Within harmonic transition-state theory on optB88-vdW//rev-vdW-DF2, Ir(CH2CHCH2)(CO)3* dissociation to Ir(CH2CHCH)(CO)3* + H* at the (100) surface of iridium (remark: the same calculation in rev-vdW-DF2 missed its lab check on barriers; it probably has a faster way to split) is found to have a log10(k1/s⁻¹), forward step, T = 200 °C of 7.9, a log10(k1/s⁻¹), forward step, T = 300 °C of 8.8, a log10(k1/s⁻¹), forward step, T = 400 °C of 9.4, a log10 kb (s⁻¹ per site, unit coverages) at 300 °C of 3.8 and a reactive sticking coefficient at 300 °C (log10) of 0.0.
the transition state of the gas-phase abstraction Co(EtCp)2 + H → Co(cyclo[C(CHCH3)CHCHCHCH])(EtCp) + H2 (triplet channel) was studied in ωB97X-D3(BJ), where its interatomic distance R(C-H) of the cleaving bond equals 1.26 Å, its Mayer bond index of the breaking C···H bond equals 0.58, its hydrogen–hydrogen separation in the developing bond equals 1.03 Å and its Mayer bond index of the incipient H–H bond equals 0.39.
Within HSE06-D3(BJ) on r2SCAN+rVV10 geometries, the AbC BcA stacking configuration of the parallel CdCl2-on-SnSe2 bilayer (registry given bottom first, anions in caps, strained to a shared lattice constant a) (remark: not checked against measurements) is found to have a potential step (top vacuum minus bottom vacuum) of 50.0 mV.
A Ga atom (bonded to 5 O; 2.51 Å from the defect) at interstitial H (charge -1; as a hydroxyl; nearest metals Ga at 2.2 Å, Zn at 2.4 Å, Zn at 2.5 Å, Ga at 2.5 Å and Zn at 2.6 Å) in a-In–Ga–Zn–O with cation ratio In:Ga:Zn = 1:2:1 was studied in HSE06 on r2SCAN geometries (remark: such values missed their lab check; a learned potential made the glass; metals trap two of the electrons, and in HSE06 such forms are almost never as stable as charge +1; includes a lasting rearrangement of the glass), where its NQCC C_Q for Ga-71 equals 9.2 MHz.
A Ga atom (bonded to 4 O; 3.88 Å from the defect) at interstitial H (charge -1; as H on metal; nearest metals In at 1.8 Å, In at 2.2 Å, Zn at 2.8 Å, In at 3.2 Å and Ga at 3.4 Å) in a-In–Ga–Zn–O with cation ratio In:Ga:Zn = 3:2:1 was studied in LAK on r2SCAN geometries (remark: such values missed their lab check; a learned potential made the glass; usually not the lowest form at this charge), where its NQCC C_Q for Ga-71 equals -16.0 MHz.
Within DD-r2SCAN, Mg on Al's site next to N on O's site in θ-Al2O3 [C2/m] (in its lowest form at each charge) (remark: the pair may not be bound; the supercell may bias an open shell's anisotropy; not checked against measurements) is found to have a slope of defect formation energy vs. (001) biaxial tensile strain, charge state -1, Fermi level at VBM of -201 meV/% and a dE_f/dε (uniaxial stress ∥ [100], tensile ε > 0, q = -1, EF = E_VBM) of -44 meV/%.
Si_Zr-Cl_O in monoclinic ZrO2 [P2_1/c] (charge -1, on the O site with 3 Zr at 2.05 to 2.16 Å, atom: Cl with 4 Zr at 2.55 to 3.13 Å, 1 Si at 2.68 Å and 9 O at 2.78 to 3.09 Å, part of the defect) was studied in PBEsol ΔSCF on r2SCAN geometries (remark: such values missed their lab check, which had only other elements), where its Cl 2p BE shift referenced to the chlorine-on-oxygen defect with charge +1 equals -1.10 eV.
the surface step MoO2Cl2* + SiI3* → MoO2Cl* + SiClI3* at Si-terminated MoSi2(10-11) in its hexagonal phase was studied in RPBE//rev-vdW-DF2 (remark: the surface itself rearranges; an adsorbate has partly split; a lower path, on which other bonds change too, may exist), where its transition-state energy relative to the separately adsorbed reactants equals 1.61 eV.
Within r2SCAN ΔSCF, a Ga atom (with a share of the trapped electrons; neighbours O at 1.94, 1.97, 2.01 and 2.04 Å; nearest metal Ga at 2.52 Å; 1.43 Å from the defect) at an O vacancy (charge 0; the missing O was bonded to 3 Ga; nearest metals Ga at 1.4 Å, Ga at 1.7 Å, Ga at 2.3 Å, Ga at 3.3 Å and Ga at 3.4 Å) in amorphous Ga2O3 (remark: not checked against measurements; a learned potential made the glass; includes a lasting rearrangement of the glass) is found to have a Ga 2p binding energy relative to the average for gallium in the defect-free film of -0.81 eV.
the first intermediate on the H3O⁺ acid-hydrolysis route for aqueous cleavage of the Si–O bond of SiF3–OSiH3 (cluster model of SiO2) (4 further explicit waters, etchant at 1 mol/L, associative path; at this point: adduct) was studied in ωB97M-V/SMD//B3LYP-D4, where its Wiberg bond order between the central Si and the leaving O equals 0.67, its q_IAO(central Si) equals 2.04 e and its charge of the departing O atom in the intrinsic atomic orbital basis equals -1.00 e.
Within BEEF-vdW on rev-vdW-DF2 geometries, an ordered monolayer of the alcohol C4H10O (R-OH → RO* + H*, R = butyl, H* on a surface anion) on adsorbate-free rutile-type TiO2(110) (remark: not checked against measurements; sensitive to the slab's thickness; a small difference, which magnifies errors; at one density or more, protons moved, so the layer isn't quite the equation's product) is found to have an energy change per molecule added on taking the packing density from 2.61 to 3.49 per nm² (negative if energy is released) of -1.2 eV.
R3m γ-InSe with 3.12% Ge_In (Ge concentration 5.3×10²⁰ cm⁻³) (bulk, supercell with neutral dopants, site next to 3 Se and 1 In in the upper (+z) half-layer, fixed undoped r2SCAN+rVV10 lattice, Wyckoff site symmetry 3m, spin-orbit coupling omitted) was studied in LAK on r2SCAN+rVV10 geometries (remark: not checked against measurements; another form is close in energy, and other methods may prefer it), where its host-core-aligned shift of the valence band maximum (VBM) with doping equals -0.016 eV, its spectral weight retained by the valence band edge equals 99 %, its Ge character at the top of the valence band equals 0.5 % and its VBM exchange splitting ΔEex (minority − majority) equals 0.016 eV.
Within HSE06-D3(BJ)//r2SCAN+rVV10, the etch step *In + *OH + HF(g) + H2O(g) → *In-F + H2O(g) + H2O(g) (HF turning OH into H2O, with H2O as the proton's relay) on hydroxylated bixbyite In2O3(111) with 3.4 bridging OH per nm² (1.78 nm² slab model) (remark: not checked against measurements) is found to have an E_coads (both molecules before reaction, negative when bound) of -1.69 eV, a net energy change from isolated reactants to isolated products of -0.38 eV and an E(adsorbed products) − E(separated reactants) of -2.24 eV.
Zn_Sn-N_O in tetragonal rutile SnO2 (charge -2, spin 1/2, about C2v symmetry, nucleus: O with 3 Sn at 2.03 to 2.08 Å, 3.23 Å from the atom with the most spin, mean of 2 alike) was studied in r2SCAN on HSE06 geometries (remark: in a test radical the isotropic part was over 25% off the all-electron value), where its Fermi contact hyperfine coupling a_iso of ¹⁷O equals 2.82 MHz and its axial component of the ¹⁷O hyperfine tensor, (A∥ − A_iso)/2 equals 0.30 MHz.
Within PBEsol ΔSCF on r2SCAN+rVV10 geometries, an O atom (bonded to C and Hf; one of 4 alike) of intact adsorbed Hf(OEt)4 on hydroxylated α-cristobalite SiO2(101) (single silanols, 4.9 OH/nm²) (θ = 0.61 nm⁻²) (remark: not checked against measurements; at best metastable, as a reacted form is lower) is found to have a core-level O 1s binding-energy shift (relative to O bonded to C and Hf in gaseous Hf(OEt)4, a mean over 4 such atoms) of -0.06 eV.
Within r2SCAN with half a core hole, an O atom (neighbours Ga at 1.92 Å (which has 4 O), Ga at 1.97 Å (5 O), Ga at 1.98 Å (4 O), In at 2.43 Å (6 O)) in a-In–Ga–Zn–O with cation ratio In:Ga:Zn = 2:3:1 (non-defective cell, melt-quench realization 6, spectrum broadened by 1 eV, photon energies calibrated using the experimental ZnO peak) (remark: such values missed their lab check; a learned potential made the glass) is found to have a leading-edge position of the O K-edge XAS at σ_abs = 0.25 Mb of 532.94 eV, an O K-edge XAS intensity-weighted average energy (IWAE, 528–548 eV) of 538.99 eV, a 1st peak energy in O K-XANES (of 2 peaks) of 535.4 eV and an energy of the 2nd of 2 peaks in the O K-edge XANES of 538.7 eV.
Within binary-encounter-Bethe (BEB) theory on G0W0 levels//ωB97X-D3(BJ), gaseous CoF (name: cobalt monofluoride) (remark: not checked against measurements; a ground state's spin is unsure; spin-contaminated) is found to have a total electron ionization cross section at 10 eV of 0.116 Å², a total electron ionization cross section at 12 eV of 0.347 Å², a total electron ionization cross section at 15 eV of 0.940 Å², a total electron ionization cross section at 20 eV of 1.99 Å², a total electron ionization cross section at 30 eV of 3.40 Å² and a total electron ionization cross section at 50 eV of 4.80 Å².
Within HSE, a V_O center in ZrSiO4 [I4_1/amd] (charge +1, spin 1/2, about Cs symmetry, nucleus: Si with 3 O at 1.61 Å, with the most spin) (remark: this charge is never the stable one; the isotropic part lacks core polarization) is found to have a Fermi-contact hyperfine coupling a for silicon-29 of -493 MHz and an anisotropic part b of the silicon-29 hyperfine interaction (where A∥ = a + 2b) of -40.8 MHz.
Within RPBE, In diffusion along the Σ7 (21-30)[0001] symmetric tilt grain boundary in hcp Ru (remark: the same calculation in r2SCAN missed its lab check) is found to have a diffusion barrier of the In_RuV_Ru pair along [0001] of 2.44 eV and an Em(In_i) along [0001], interstitial or interstitialcy of 3.19 eV.
Within r2SCAN+rVV10, a surface Al atom (bonded to 6 Al, and to C of the adsorbate; 0.6 Å above the adsorbate-free surface's top heavy atom) beside reacted GaEt3 (split into C4H10Ga (on Al) and C2H5 (on Al)) on uncovered (111) face of aluminum (θ = 0.91 nm⁻²) (remark: other products may be lower) is found to have a smallest bonded Al–Al distance of 2.84 Å, a longest Al-Al bond distance of 2.89 Å and a substrate–adsorbate bond distance d(Al–C) of 2.02 Å.
α-PbO2-type TiO2 with 2 Ga for Ti and 1 Mo for Ti in 16 formula units (lowest arrangement found, stress-free) was studied in LDA (remark: the same calculation in r2SCAN+rVV10 missed its lab check; these methods wrongly put other TiO2 phases below rutile; the α-PbO2-type cell's phonons weren't tested), where its E − E_rutile equals -22.7 meV per formula unit.
the gas-phase dissociation Sb(tBu)Cl2 → Sb(tBu)Cl + Cl was studied in B2GP-PLYP-D3(BJ)//ωB97X-D3(BJ) (remark: not checked against measurements), where its D_0 equals 3.46 eV.
The removal of one surface atom as H2O(g) on restructured surface of fluorine-containing amorphous HfO2 following uptake of 6.7 HF per nm² (A = 1.20 nm² per surface cell) was studied in RPBE//r2SCAN+rVV10 (remark: not checked against measurements; a rebuilt layer, which a real surface needn't reach; an upper bound; one patch of a glass that a learned potential made), where its energy required for removal at the least strongly held site found, any ligands being taken from the surface equals 0.44 eV.
Within PBEsol on HSE06 geometries, O_i-Mg_Si in 4H-SiC (4H polytype, charge -1, spin 1/2, on the quasi-cubic site of Si, about Cs symmetry, nucleus: C with 3 Si at 1.82 to 1.84 Å and 1 Mg at 2.07 Å, 3.17 Å from the atom with the most spin) is found to have a ¹³C isotropic hyperfine parameter a_iso of 28.0 MHz, a dipolar ¹³C hyperfine coupling constant T (A∥ = a_iso + 2T) of 7.45 MHz and a net spin within the atom's Voronoi cell of 0.077 electrons.
The step running along [-12-10] that results from misorientation towards (0001) on the (10-11) surface of Co [P6_3/mmc] ((10-12) vicinal slab, no reconstruction, step height 1 layer, terrace width 5.5 Å, short first interlayer spacing on the terrace, second-lowest-energy step-edge termination (PBEsol), minimum coordination number 7 at Co, evaluated at the Co site of coordination number 7 within 2.92 Å) was studied in GGA-PBEsol, where its outward relaxation perpendicular to the vicinal surface relative to the bulk-terminated position equals -0.14 Å, its mean bond-length relaxation (d − d_bulk)/d_bulk equals -2.1 %, its centroid of the occupied d-projected DOS with respect to EF equals -1.97 eV and its magnetic moment on the atom equals 1.77 μB.
MoO3 etching in water (cluster MoO2(OH)-OMoO2OH, Mo-O bond broken by 2 HF) (+3 explicit H2O, 1 M etchant in already associated form, alternative to the lowest route found, entering ligand binds the metal first) was studied in ωB97M-V/SMD//B3LYP-D4 (remark: this method missed its lab check; the metal has fewer neighbors than in many solids, so may react far more easily than its film; the metal may hold too few waters; ωB97M-V's barriers on metals are below measured ones; forms with a further bridge, which can be much lower, were left out), where its overall free-energy barrier ΔG‡ (25 °C, largest climb from the reactants or any earlier minimum) equals 24.4 kJ mol⁻¹.
Within ωB97X-D3(BJ), the precursor complex in the gas-phase ligand metathesis of WO(CH3)3Cl with Al(CH3)3 giving WO(CH3)4 and Al(CH3)2Cl (calculated as a singlet) is found to have an entropy change from the isolated reactants at 298 K and 1 bar of -192.6 J/(mol K), a length of the additional O-Al bond between the two reactants of 2.00 Å, an order of the additional oxygen-aluminum bond between the two reacting species from Mayer analysis of 0.45 and a Hirshfeld group charge Q of the atoms originating from the first reactant of 0.26 e.
Within binary-encounter-Bethe (BEB) theory on Hartree-Fock orbitals with an ωB97M-V threshold, gaseous SnH3Ph (name: trihydrido(phenyl)tin) (remark: this method missed its lab check) is found to have a peak electron-impact total ionization cross section (TICS) of 17.4 Å².
A Cd_Si center in zinc-blende SiGe [F-43m] (an ordered alloy, charge 0, spin 1, about C3v symmetry, nucleus: Si with 4 Ge at 2.36 to 2.41 Å, 2.36 Å from the atom with the most spin, mean of 3 alike) was studied in HSE (remark: the ground state is unsure; probably depends on the cell's size), where its net spin within the atom's Voronoi cell equals 0.011 electrons, its spin-up minus spin-down s occupation in the atom's PAW sphere equals -0.001 electrons, its atomic p spin population ρp (PAW sphere) equals 0.001 electrons and its d-projected spin magnetization within the atom's PAW sphere equals 0.003 electrons.
Within LAK on r2SCAN geometries, bulk AlSb (F-43m) in which 3.12% of the antimony sites are occupied by tellurium (impurity density 5.4×10²⁰ cm⁻³) (periodic dopant array, charge state q = 0, cell fixed to the undoped r2SCAN+rVV10 lattice, no SOC) (remark: not checked against measurements; the sampled k-points may miss some valleys) is found to have a height of the Fermi level above the conduction band bottom of 0.173 eV.
An In atom (with a share of the trapped electrons; neighbours O at 2.19, 2.19, 2.20 and 2.23 Å; nearest metal In at 2.77 Å; 4.04 Å from the defect) at interstitial H (charge -1; as a hydroxyl; nearest metals Ga at 2.4 Å, In at 2.7 Å, In at 2.8 Å, Ga at 2.8 Å and In at 3.0 Å) in amorphous In-Ga oxide (In:Ga = 2:1) was studied in r²SCAN (remark: a learned potential made the glass; it may ionize in a larger cell; metals trap two of the electrons, and in HSE06 such forms are almost never as stable as charge +1), where its excess s-electron population in the atomic sphere over that of the same atom in the absence of the defect equals 0.14.
An O atom (bonded to 1 In, 1 Ga and 2 Zn; 3.12 Å from the defect) at interstitial H (charge +1; as a hydroxyl; nearest metals Ga at 2.2 Å, Zn at 2.4 Å, Zn at 2.6 Å, Ga at 2.9 Å and In at 2.9 Å) in a-In–Ga–Zn–O with cation ratio In:Ga:Zn = 2:1:3 was studied in LAK on r2SCAN geometries (remark: such values missed their lab check; a learned potential made the glass; the sign means little, as η is near 1), where its ¹⁷O quadrupole coupling constant (C_Q) equals 1.27 MHz.